formula  case  method  remark  charge state stable throughout the bandgap of 4H-SiC [e]
near-interface oxygen vacancy at SiO2/4H-SiC(11-20)  layer: amorphous SiO2, distance from interface 1: 3.9 Å, bonded atoms: 2 Si  TASK  one site in one model; shallow levels aren't counted  0.00